compound & symmetry & theory & result \\
\hline
BaAg2GaO4 & I222 & r²SCAN & shortest Ga–O bond length 1.87 angstrom; shortest Ag–O bond length 2.15 angstrom; shortest Ba–O bond length 2.80 angstrom \\
YPt3Ga3 & R-3 & r²SCAN & shortest Pt–Ga bond length 2.53 angstrom; shortest Y–Pt bond length 2.89 angstrom \\
Na4U3OsN8 & R-3m & r²SCAN & shortest U–N bond length 2.19 angstrom; shortest Os–N bond length 2.25 angstrom; shortest Na–N bond length 2.57 angstrom \\
KLaMnWO6 & P21 & r²SCAN+U & shortest W–O bond length 1.83 angstrom; shortest Mn–O bond length 2.13 angstrom; shortest La–O bond length 2.43 angstrom; shortest K–O bond length 2.65 angstrom \\
Co3Ni2Rh2 & C2/m & r²SCAN & shortest Co–Ni bond length 2.44 angstrom; shortest Co–Rh bond length 2.54 angstrom \\
C2H10N2S4W & P212121 & r²SCAN+rVV10 & shortest N–H bond length 1.03 angstrom; shortest H–C bond length 1.09 angstrom; shortest W–S bond length 2.19 angstrom \\
YIrSb & Pnma & r²SCAN & shortest Ir–Sb bond length 2.65 angstrom; shortest Y–Ir bond length 3.01 angstrom \\
LaCoAl4 & Cmcm & r²SCAN & shortest Co–Al bond length 2.29 angstrom; nearest-neighbour spacing d(Al–Al) 2.57 angstrom; shortest La–Al bond length 3.16 angstrom \\
ZrCoZnIn & F-43m & r²SCAN & shortest Co–In bond length 2.78 angstrom; shortest Zr–Co bond length 2.78 angstrom; shortest Zr–Zn bond length 2.78 angstrom \\
Cs2Li2P2S6 & C2/m & r²SCAN+rVV10 & shortest P–S bond length 2.03 angstrom; shortest Li–S bond length 2.43 angstrom; shortest Cs–S bond length 3.52 angstrom \\
Cd2RhNpO8 & Cmmm & r²SCAN & shortest Rh–O bond length 1.85 angstrom; shortest Np–O bond length 1.93 angstrom; shortest Cd–O bond length 2.22 angstrom \\
RbTlUO4 & I4mm & r²SCAN & shortest U–O bond length 1.91 angstrom; shortest Rb–O bond length 2.85 angstrom; shortest Tl–O bond length 2.94 angstrom \\